Task: estimate the RPBE//r2SCAN+rVV10 result for the reaction Ru(EtCp)(NC4H4) → Ru(EtCp)* + NC4H4* (Ru(EtCp)(NC4H4) = (ethylcyclopentadienyl)(pyrrolyl)ruthenium) on distorted cubic TaN(100), bare (A = 1.54 nm² per cell) (remark: r2SCAN+rVV10 missed its lab check on barriers; a higher saddle may lie on the way; a structure isn't fully relaxed; its electronic state is in doubt; the adsorbed molecule has a nearly broken bond; the ideal slab's distortion is peculiar to this cell).
Answer: surface reaction barrier starting from the adsorbed state 0.28 eV

Q: What does HSE06-D3(BJ)//r2SCAN+rVV10 give for the reaction O-[C4H12NSi]* + Ru(EtCp)2 → O-Ru(EtCp)* + [C4H12NSi]EtCp (Ru(EtCp)2 = bis(ethylcyclopentadienyl)ruthenium) at a full inhibitor layer of bis(dimethylamino)dimethylsilane (bound by SiMe2(NMe2)2 + H* → SiC4H12N* + C2H7N; 2.0 per nm²), less one molecule per cell, on amorphous MoO3 with an OH density of 4.1 nm⁻², as a model of native Mo oxide (A = 1.46 nm² per cell) (remark: not checked against measurements; from a constrained structure, not a true saddle; its electronic state is in doubt; one patch of a glass that a learned potential made; the adsorbed precursor is ionized, so this holds only at about one per cell)?
A: The surface reaction barrier starting from the adsorbed state is 3.74 eV.

Task: estimate the optB88-vdW//r2SCAN+rVV10 result for the reaction Ru(tmm)(CO)3 → Ru(tmm)(CO)2* + CO (Ru(tmm)(CO)3 = tricarbonyl(trimethylenemethane)ruthenium) on NH-functionalized TiN(111) with all sites of the next N plane taken by NH (A = 0.93 nm² per cell) (remark: r2SCAN+rVV10 missed its lab check on barriers).
Answer: surface reaction barrier starting from the adsorbed state 1.56 eV and energy of the transition state with respect to the separated reactants 0.98 eV

Task: estimate the optB88-vdW//r2SCAN+rVV10 result for the reaction Si-H* + RuO4 → Si-(RuO4·H)* on low-cristobalite SiO2(101) carrying 4.9 Si-H moieties per nm² (A = 1.63 nm² per cell) (remark: r2SCAN+rVV10 missed its lab check on barriers; a lower, reacted state exists).
Answer: surface reaction barrier starting from the adsorbed state 0.44 eV

Task: estimate the rev-vdW-DF2//r2SCAN+rVV10 result for the reaction RuCpEt(CO)2 → C9H9O2Ru* + H* (by C-H scission; RuCpEt(CO)2 = dicarbonyl(cyclopentadienyl)(ethyl)ruthenium) on amorphous RuO2 film on Ru(0001) bearing 3.8 OH/nm² (model of the native oxide on Ru) (A = 1.57 nm² per cell) (remark: r2SCAN+rVV10 missed its lab check on barriers; its electronic state is in doubt; one patch of a glass that a learned potential made).
Answer: surface reaction barrier starting from the adsorbed state 0.61 eV and energy of the transition state with respect to the separated reactants -0.20 eV

Task: estimate the ωB97M-V//r2SCAN+rVV10 result for the reaction MoO2Br* + H2 → MoHOBr(OH)* on non-crystalline HfO2 with 6.7 OH nm⁻², on which O-H* + MoO2Br2 → O-MoO2Br* + HBr has taken place (A = 1.19 nm² per cell) (remark: not checked against measurements; one patch of a glass that a learned potential made).
Answer: surface reaction barrier starting from the adsorbed state 1.55 eV, energy of the transition state with respect to the separated reactants 1.40 eV and reaction energy with the products still adsorbed, referenced to the separated reactants 0.31 eV

Q: What does optB88-vdW//r2SCAN+rVV10 give for the reaction Si-H* + Hf(NMe2)4 → Si-NMe2* + HfH(NMe2)3 (Hf(NMe2)4 = tetrakis(dimethylamido)hafnium) on Si0.5Ge0.5(100)-(2×1), with one H on each dimer atom (1.22 nm² cell) (remark: r2SCAN+rVV10 missed its lab check on barriers; an approximate top, which may be no true saddle; one random arrangement of the alloy)?
A: The surface reaction barrier starting from the adsorbed state is 0.72 eV and the energy of the transition state with respect to the separated reactants is -0.15 eV.

Q: What does optB88-vdW//r2SCAN+rVV10 give for the reaction C4H12NSi* → CH3* + C3H9NSi* at a full inhibitor layer of bis(dimethylamino)dimethylsilane (bound by SiMe2(NMe2)2 → SiC4H12N* + C2H6N*; 1.3 per nm²) on bare C54-phase TiSi2(001) (A = 1.57 nm² per cell) (remark: r2SCAN+rVV10 missed its lab check on layers' densities and losses; the slab has a lower form)?
A: The barrier height is 1.07 eV.

Q: What does optB88-vdW//r2SCAN+rVV10 give for the reaction Ru(CO)3(chd·H)* + H2 → RuH(CO)3(chd·H)* + H* (with that H on an atom that held the fragment) on amorphous TiO2 with 4.1 OH per nm², carrying the product of O-H* + Ru(chd)(CO)3 → O-Ru(CO)3(chd·H)* (A = 1.46 nm² per cell) (remark: not checked against measurements; one patch of a glass that a learned potential made; the saddle may be that of another motion)?
A: The surface reaction barrier starting from the adsorbed state is 1.14 eV and the energy of the transition state with respect to the separated reactants is 1.01 eV.

Q: What does optB88-vdW//r2SCAN+rVV10 give for the reaction C2H3O2* → C2H2O + HO* at a full inhibitor layer of acetic acid (bound by AcOH → C2H3O2* + ½ H2; 7.2 per nm²) on Pt(111) (clean surface) (A = 1.67 nm² per cell) (remark: r2SCAN+rVV10 missed its lab check on layers' densities and losses; a higher saddle may lie on the way; the saddle may be that of another motion)?
A: The barrier height is 3.31 eV.

Task: estimate the r2SCAN+rVV10 result for the reaction C4H12NOSi* + H2 → C4H13NOSi + H* at a full inhibitor layer of bis(dimethylamino)dimethylsilane (bound by SiMe2(NMe2)2 + H* → SiC4H12N* + C2H7N; 2.8 per nm²) on wurtzite CoO(0001) with 5.7 bridging OH per nm² (a model of cobalt's native oxide) (1.40 nm² cell) (remark: this method missed its lab check on layers' densities and losses).
Answer: surface reaction barrier starting from the adsorbed state 0.76 eV, energy of the transition state with respect to the separated reactants 0.71 eV, reaction energy with the products still adsorbed, referenced to the separated reactants 0.66 eV, reaction energy to the fully separated products, referenced to the separated reactants 1.69 eV and byproduct desorption energy, E_des 1.03 eV

Task: estimate the RPBE//r2SCAN+rVV10 result for the reaction C5H14NSi* → CH2* + C4H12NSi* at a full inhibitor layer of (dimethylamino)trimethylsilane (bound by SiMe3(NMe2) → SiC5H14N* + ½ H2; 1.9 per nm²) on bare Ru(0001) (1.57 nm² cell) (remark: r2SCAN+rVV10 missed its lab check on layers' densities and losses; a lower path may exist).
Answer: barrier height 0.37 eV